We ran DFT-PBEsol on the (100) surface of Hf2GeSi3 (space group C2) (8.8 Å film) and found that its vacuum work function is 4.10 eV.

When the (100) surface of BaCu2PAs (space group I4mm) (8.2 Å film) is calculated with DFT-PBEsol, the vacuum work function is 4.10 eV.

We ran DFT-PBEsol on a (010)-oriented surface of gallium aluminum antimonide (Ga$_2$AlSb$_3$) (space group Imm2, #44) (film thickness 6.5 Å) and found that its vacuum work function is 4.83 eV.

We ran BLYP on the (111) surface of LuIn3 (space group Pm-3m) (5.2 Å film) and found that its vacuum work function is 3.00 eV.

When the (100) surface of TiAl4 (space group C2/m) (3.6 Å film) is calculated with r²SCAN+rVV10, the vacuum work function is 4.54 eV.

We ran revPBE on a (0001) film of Pb (~12 Å thick, outermost Pb replaced by In) and found that its vacuum work function is 3.73 eV.

We ran DFT-PBE on the (10-10) surface of NiFe (space group R-3m) (4.4 Å film) and found that its vacuum work function is 4.57 eV.

We ran DFT (r2SCAN) on the (11$\bar{2}$0) rhombohedral As surface (film thickness 17.1 Å) and found that its vacuum work function is 4.91 eV. In the lab, As (R-3m) shows a work function of 3.7 eV.

We ran DFT (r2SCAN) on phosphorus on the sulfur site (site 2 of 3) in a sheet of Mo$_2$S$_3$Se (dopant: P, 16.7%) (remark: doubtful) and found that its vacuum work function is 5.74 eV.

When the (10-10) surface of hexagonal YPdAl (space group P-62m) (18.6 Å film) is calculated with DFT-PBE, the vacuum work function is 3.04 eV.

We ran AM05 on the (11$\bar{2}$0) intermetallic CoRhAl surface (space group P3m1, #156) (film thickness 6.7 Å) and found that its vacuum work function is 4.08 eV.

When the (110) intermetallic HfTiRuCu surface (space group P4mm, #99) (film thickness 6.6 Å) is calculated with DFT-PBE, the vacuum work function is 3.78 eV.

When the (001) surface of NbS2 (space group I41/amd) (7.2 Å film) is calculated with DFT-PBEsol, the vacuum work function is 5.05 eV.

We ran DFT-PBE on a (11$\bar{2}$0)-oriented surface of titanium tantalum carbide (TiTaC$_2$) (space group R$\bar{3}$m, #166) (film thickness 9.4 Å) and found that its vacuum work function is 4.00 eV.

We ran DFT-PBE on the (11$\bar{2}$0) intermetallic InAuPdSn surface (space group P3m1, #156) (film thickness 8.4 Å) and found that its vacuum work function is 4.30 eV.

When the (010) surface of HfTiSi4 (space group Amm2) (7.2 Å film) is calculated with RPBE, the vacuum work function is 4.43 eV.

When a (100)-oriented surface of platinum germanide (PtGe$_2$) (space group Pnnm, #58) (film thickness 5.8 Å) is calculated with DFT-PBE, the vacuum work function is 4.54 eV.

We ran WC on the (110) CHfNTi surface (space group P4/mmm, #123) (film thickness 8.9 Å) and found that its vacuum work function is 3.20 eV.

We ran DFT-PBEsol on a (10-10) film of zirconium nitride (ZrN) (~8 Å thick, outermost Zr replaced by Hf) and found that its vacuum work function is 3.72 eV.

When the (110) delta′-NTi$_2$ surface (film thickness 5.8 Å) is calculated with DFT (LDA), the vacuum work function is 2.89 eV.

When a (111) film of intermetallic MgZr$_3$ (~10 Å thick, outermost Mg replaced by Sn) is calculated with DFT-PBEsol, the vacuum work function is 4.14 eV.

We ran DFT (r2SCAN) on the (001) surface of WGeSi (space group Cmcm) (9.2 Å film) and found that its vacuum work function is 4.39 eV.

We ran PBE+D3(BJ) on the (11-20) surface of BaSi2 (space group P6/mmm) (12.3 Å film) and found that its vacuum work function is 3.09 eV.

We ran DFT-PBEsol on the (0001) intermetallic MoSn$_2$ surface (space group P6$_2$22, #180) (film thickness 12.3 Å) and found that its vacuum work function is 4.27 eV.